r²SCAN+rVV10 predicts that polar orthorhombic (Pca21) Hf0.5Zr0.5O2 with La on 6.25% of the cation sites, compensating vacancies on 1.56% of the O sites and uncompensated vacancies on 3.12% of the O sites (stress-free, one quasi-random Hf15Zr15La2O61 cell) has an effective coordination of O atoms of 3.3 and a mean bond distance of O to its bonded neighbours of 2.139 angstrom.
r²SCAN+rVV10 gives t-phase Hf$_{0.25}$Zr$_{0.75}$O$_{2}$ (P42/nmc) with 12.5% Y (cation-site basis) and 3.12% compensating O vacancies (O-site basis) (stress-free, one quasi-random Zr21Hf7Y4O62 cell) (remark: the tetragonal cell is distorted, and is tetragonal only on average) an effective coordination of O atoms of 3.5 and a mean bond distance of O to its bonded neighbours of 2.167 angstrom.
r²SCAN+rVV10 gives antipolar orthorhombic HfO$_{2}$ (Pbca) with 12.5 cat.% Al, 6.25 cat.% Ce and charge-compensating oxygen vacancies (3.12% of O sites) (stress-free, one quasi-random Hf26Al4Ce2O62 cell) an effective coordination of O atoms of 3.3 and a mean bond distance of O to its bonded neighbours of 2.099 angstrom.
r²SCAN+rVV10 predicts that polar orthorhombic (Pca21) Hf0.25Zr0.75O2 with Ba on 6.25% of the cation sites and compensating vacancies on 3.12% of the O sites (stress-free, one quasi-random Zr23Hf7Ba2O62 cell) has an effective coordination of O atoms of 3.2 and a mean bond distance of O to its bonded neighbours of 2.137 angstrom.
r²SCAN+rVV10 gives monoclinic HfO$_{2}$ (P21/c) alloyed with Y and Ta at 6.25% and 6.25% of the metal sites, respectively (clamped to the polar phase's (001) plane at 0% biaxial strain, in its own lowest orientation, one quasi-random Hf28Y2Ta2O64 cell) an effective coordination of O atoms of 3.4 and a mean bond distance of O to its bonded neighbours of 2.124 angstrom.
r²SCAN+rVV10 predicts that Ca-substituted polar orthorhombic Hf$_{0.5}$Zr$_{0.5}$O$_{2}$ with Ca on 3.12% of cation sites and 1.56% of the O sites vacant to compensate it (clamped to the polar phase's (111) plane at -2% biaxial strain, in its own lowest orientation, one quasi-random Zr16Hf15CaO63 cell) has an effective coordination of O atoms of 3.4 and a mean bond distance of O to its bonded neighbours of 2.124 angstrom.
r²SCAN+rVV10 predicts that monoclinic (P21/c) Hf0.5Zr0.5O2 with Y on 6.25% of the cation sites and compensating vacancies on 1.56% of the O sites (clamped to the polar phase's (001) plane at +2% biaxial strain, in its own lowest orientation, one quasi-random Hf15Zr15Y2O63 cell) has an effective coordination of O atoms of 3.4 and a mean bond distance of O to its bonded neighbours of 2.136 angstrom.
r²SCAN+rVV10 gives titanium-doped Hf$_{0.5}$Zr$_{0.5}$O$_{2}$ in the polar Pca2_1 phase, Ti on 6.25% of cation sites ((111) film at 0% biaxial strain, one quasi-random Hf15Zr15Ti2O64 cell) an effective coordination of O atoms of 3.4 and a mean bond distance of O to its bonded neighbours of 2.125 angstrom.
r²SCAN+rVV10 predicts that t-phase Hf$_{0.5}$Zr$_{0.5}$O$_{2}$ (P42/nmc) with 12.5% Nd (cation-site basis) and 3.12% compensating O vacancies (O-site basis) (stress-free, one quasi-random Hf14Zr14Nd4O62 cell) has an effective coordination of O atoms of 3.4 and a mean bond distance of O to its bonded neighbours of 2.169 angstrom.
r²SCAN+rVV10 predicts that monoclinic (P21/c) Hf0.5Zr0.5O2 with Mg on 3.12% of the cation sites and compensating vacancies on 1.56% of the O sites (clamped to the polar phase's (111) plane at +3% biaxial strain, in its own lowest orientation, one quasi-random Zr16Hf15MgO63 cell) has an effective coordination of O atoms of 3.4 and a mean bond distance of O to its bonded neighbours of 2.132 angstrom.
r²SCAN+rVV10 gives polar orthorhombic (Pca21) Hf0.5Zr0.5O2 with Be on 3.12% of the cation sites and compensating vacancies on 1.56% of the O sites ((001) film at 0% biaxial strain, one quasi-random Zr16Hf15BeO63 cell) an effective coordination of O atoms of 3.2 and a mean bond distance of O to its bonded neighbours of 2.105 angstrom.
r²SCAN+rVV10 predicts that antipolar orthorhombic (Pbca) HfO2 with Y on 6.25% of the cation sites, Ce on 3.12% of the cation sites and compensating vacancies on 1.56% of the O sites (stress-free, one quasi-random Hf29Y2CeO63 cell) has an effective coordination of O atoms of 3.4 and a mean bond distance of O to its bonded neighbours of 2.139 angstrom.